formula  space group  functional  result
tetragonal ordered Hf0.25Zr0.75Pd3  P4/mmm  DFT (r2SCAN)  unscreened Drude ħω_p 2.47 eV; lowest principal unscreened plasma frequency 2.29 eV; lowest volume plasmon energy Ep 9.52 eV; solar energy absorption of an opaque layer 44 %; daylight transmittance of a 10 nm film 8 %; width of the hyperbolic frequency range 0.00 eV
orthorhombic CaAg3Ga2  Cmmm  DFT (r2SCAN)  unscreened Drude ħω_p 6.07 eV; lowest principal unscreened plasma frequency 5.13 eV; lowest volume plasmon energy Ep 10.66 eV; LSPR quality factor −ε′/ε″ (λ = 633 nm) 0.67; solar energy absorption of an opaque layer 30 %; daylight transmittance of a 10 nm film 32 %
monoclinic TaRhPt3  C2/c  DFT (r2SCAN)  unscreened Drude ħω_p 3.35 eV; lowest principal unscreened plasma frequency 2.77 eV; solar energy absorption of an opaque layer 37 %; daylight transmittance of a 10 nm film 16 %; width of the hyperbolic frequency range 0.00 eV; mean imaginary part of the interband dielectric function from 800 to 2500 nm 56
TiSnSe  P4/nmm  DFT (r2SCAN)  unscreened Drude ħω_p 2.85 eV; lowest principal unscreened plasma frequency 0.60 eV; lowest volume plasmon energy Ep 17.54 eV; solar energy absorption of an opaque layer 50 %; daylight transmittance of a 10 nm film 18 %; width of the hyperbolic frequency range 0.24 eV
orthorhombic Pt2AuZn8  Immm  DFT (r2SCAN)  unscreened Drude ħω_p 6.51 eV; lowest principal unscreened plasma frequency 5.19 eV; lowest volume plasmon energy Ep 13.09 eV; LSPR quality factor −ε′/ε″ (λ = 633 nm) 1.1; solar energy absorption of an opaque layer 26 %; daylight transmittance of a 10 nm film 29 %
tetragonal Nb9Pt4Ge  I4/mcm  DFT (r2SCAN)  unscreened Drude ħω_p 2.23 eV; lowest principal unscreened plasma frequency 1.97 eV; lowest volume plasmon energy Ep 15.81 eV; LSPR quality factor −ε′/ε″ (λ = 633 nm) 0.10; solar energy absorption of an opaque layer 36 %; daylight transmittance of a 10 nm film 15 %
hexagonal BaPt4B  P6/mmm  DFT (r2SCAN)  unscreened Drude ħω_p 3.34 eV; lowest principal unscreened plasma frequency 2.52 eV; lowest volume plasmon energy Ep 23.40 eV; solar energy absorption of an opaque layer 44 %; daylight transmittance of a 10 nm film 23 %; width of the hyperbolic frequency range 0.00 eV
orthorhombic ZrTa2Sn  Cmcm  DFT (r2SCAN)  unscreened Drude ħω_p 3.89 eV; lowest principal unscreened plasma frequency 2.34 eV; lowest volume plasmon energy Ep 18.12 eV; solar energy absorption of an opaque layer 44 %; daylight transmittance of a 10 nm film 24 %; width of the hyperbolic frequency range 0.00 eV
monoclinic cobalt monogermanide  -  DFT (r2SCAN)  unscreened Drude ħω_p 4.43 eV; lowest principal unscreened plasma frequency 2.45 eV; lowest volume plasmon energy Ep 19.92 eV; solar energy absorption of an opaque layer 47 %; daylight transmittance of a 10 nm film 31 %; width of the hyperbolic frequency range 0.00 eV
tetragonal Sr2Pd3PtGe4  P-4m2  DFT (r2SCAN)  unscreened Drude ħω_p 4.98 eV; lowest principal unscreened plasma frequency 2.86 eV; lowest volume plasmon energy Ep 12.92 eV; LSPR quality factor −ε′/ε″ (λ = 633 nm) 0.99; solar energy absorption of an opaque layer 32 %; daylight transmittance of a 10 nm film 43 %
hexagonal Sc4GaC2Sb  P-6m2  DFT (r2SCAN)  unscreened Drude ħω_p 4.50 eV; lowest principal unscreened plasma frequency 0.41 eV; lowest volume plasmon energy Ep 14.03 eV; LSPR quality factor −ε′/ε″ (λ = 633 nm) 0.10; solar energy absorption of an opaque layer 46 %; daylight transmittance of a 10 nm film 36 %
tetragonal YMg3Zn4  P4/mmm  DFT (r2SCAN)  unscreened Drude ħω_p 5.73 eV; lowest principal unscreened plasma frequency 5.02 eV; lowest volume plasmon energy Ep 12.78 eV; LSPR quality factor −ε′/ε″ (λ = 633 nm) 0.65; solar energy absorption of an opaque layer 28 %; daylight transmittance of a 10 nm film 19 %
cubic BaPdAl  P213  DFT (r2SCAN)  unscreened Drude ħω_p 2.99 eV; LSPR quality factor −ε′/ε″ (λ = 633 nm) 0.07; solar energy absorption of an opaque layer 48 %; daylight transmittance of a 10 nm film 30 %; mean imaginary part of the interband dielectric function from 800 to 2500 nm 18
monoclinic Mg2RhAu6  C2/m  DFT (r2SCAN)  unscreened Drude ħω_p 5.73 eV; lowest principal unscreened plasma frequency 5.12 eV; LSPR quality factor −ε′/ε″ (λ = 633 nm) 0.42; solar energy absorption of an opaque layer 34 %; daylight transmittance of a 10 nm film 25 %; width of the hyperbolic frequency range 0.00 eV
Sn3S  Pmm2  r2SCAN+rVV10  unscreened Drude ħω_p 5.77 eV; lowest principal unscreened plasma frequency 5.49 eV; lowest volume plasmon energy Ep 14.84 eV; LSPR quality factor −ε′/ε″ (λ = 633 nm) 0.28; solar energy absorption of an opaque layer 36 %; daylight transmittance of a 10 nm film 23 %
monoclinic Sr2PdPt  P21/m  DFT (r2SCAN)  unscreened Drude ħω_p 1.89 eV; lowest principal unscreened plasma frequency 1.53 eV; lowest volume plasmon energy Ep 6.60 eV; solar energy absorption of an opaque layer 53 %; daylight transmittance of a 10 nm film 38 %; width of the hyperbolic frequency range 0.00 eV
Sn4AsTe7  P-3m1  r2SCAN+rVV10  unscreened Drude ħω_p 2.69 eV; lowest principal unscreened plasma frequency 2.02 eV; lowest volume plasmon energy Ep 15.82 eV; solar energy absorption of an opaque layer 43 %; daylight transmittance of a 10 nm film 16 %; width of the hyperbolic frequency range 0.00 eV
tetragonal Mg6AuGa  I4/mmm  DFT (r2SCAN)  unscreened Drude ħω_p 6.59 eV; lowest principal unscreened plasma frequency 5.07 eV; lowest volume plasmon energy Ep 11.64 eV; LSPR quality factor −ε′/ε″ (λ = 633 nm) 1.9; solar energy absorption of an opaque layer 16 %; daylight transmittance of a 10 nm film 20 %
tetragonal LaNi2Si2N  I4/mmm  DFT (r2SCAN)  unscreened Drude ħω_p 4.35 eV; lowest principal unscreened plasma frequency 3.20 eV; lowest volume plasmon energy Ep 15.94 eV; solar energy absorption of an opaque layer 50 %; daylight transmittance of a 10 nm film 47 %; width of the hyperbolic frequency range 0.00 eV
YbCuAl2  R-3m  DFT (r2SCAN)  unscreened Drude ħω_p 3.68 eV; lowest principal unscreened plasma frequency 3.40 eV; lowest volume plasmon energy Ep 14.85 eV; LSPR quality factor −ε′/ε″ (λ = 633 nm) 0.56; solar energy absorption of an opaque layer 35 %; daylight transmittance of a 10 nm film 28 %
tetragonal Tm2Au2Sn  P42/mnm  DFT (r2SCAN)  unscreened Drude ħω_p 3.28 eV; lowest principal unscreened plasma frequency 2.82 eV; lowest volume plasmon energy Ep 14.34 eV; solar energy absorption of an opaque layer 37 %; daylight transmittance of a 10 nm film 19 %; width of the hyperbolic frequency range 0.00 eV
ScPd5In4  P4/mmm  DFT (r2SCAN)  unscreened Drude ħω_p 6.07 eV; lowest principal unscreened plasma frequency 5.15 eV; lowest volume plasmon energy Ep 11.60 eV; LSPR quality factor −ε′/ε″ (λ = 633 nm) 0.41; solar energy absorption of an opaque layer 35 %; daylight transmittance of a 10 nm film 39 %
hexagonal nickel arsenide  P-6m2  DFT (r2SCAN)  unscreened Drude ħω_p 5.34 eV; lowest principal unscreened plasma frequency 5.12 eV; lowest volume plasmon energy Ep 20.06 eV; LSPR quality factor −ε′/ε″ (λ = 633 nm) 0.62; solar energy absorption of an opaque layer 34 %; daylight transmittance of a 10 nm film 35 %
monoclinic KCuScSe3  P21/m  r2SCAN+rVV10  unscreened Drude ħω_p 1.98 eV; lowest principal unscreened plasma frequency 0.26 eV; lowest volume plasmon energy Ep 15.04 eV; solar energy absorption of an opaque layer 74 %; daylight transmittance of a 10 nm film 76 %; width of the hyperbolic frequency range 0.84 eV
tetragonal La2Ir4AlGe3  P-4m2  DFT (r2SCAN)  unscreened Drude ħω_p 3.78 eV; lowest principal unscreened plasma frequency 2.71 eV; lowest volume plasmon energy Ep 15.98 eV; solar energy absorption of an opaque layer 46 %; daylight transmittance of a 10 nm film 28 %; width of the hyperbolic frequency range 0.00 eV
tetragonal MnNi2Cu  P4/mmm  DFT (r2SCAN)  unscreened Drude ħω_p 5.56 eV; lowest principal unscreened plasma frequency 5.38 eV; lowest volume plasmon energy Ep 11.27 eV; LSPR quality factor −ε′/ε″ (λ = 633 nm) 0.23; solar energy absorption of an opaque layer 38 %; daylight transmittance of a 10 nm film 18 %
Ba3Au4In4  I-43m  DFT (r2SCAN)  unscreened Drude ħω_p 2.88 eV; lowest volume plasmon energy Ep 9.37 eV; solar energy absorption of an opaque layer 42 %; daylight transmittance of a 10 nm film 26 %; mean imaginary part of the interband dielectric function from 800 to 2500 nm 33